Computed values

Within GFN1-xTB (tight binding), a neutral vacant C site (next to 1 Ge and 3 Si) in ordered Ge$_{1.5}$Si$_{1.5}$C (No. 156) (32 atoms/cell) is found to have a D(E) averaged from about 0.4 eV below to about 0.4 eV above E$_{F}$ of 0.200 states/eV per atom.

ilmenite-type LiNbO3 (R-3) was studied in HSE06@PBE, where its calculated E$_{gap}$ equals 5.88 eV. When LiNbO3 (R3c) is measured, the band gap is 4.19 eV (ultraviolet reflectivity).

The (10-10) facet of MoN (molybdenum nitride) (No. 194) (film 7.4 angstroms in thickness) was studied in DFT (PBEsol), where its E$_{surf}$ equals 2.37 J/m2.

Within r2SCAN meta-GGA, a Ni atom occupying an Au lattice site (site 2 of 2) in intermetallic Au$_{3}$Ag$_{3}$Sn$_{2}$ (No. 38) (1/12 substitution) is found to have a D(E) averaged from about 0.4 eV below to about 0.4 eV above E$_{F}$ of 0.302 states/eV per atom.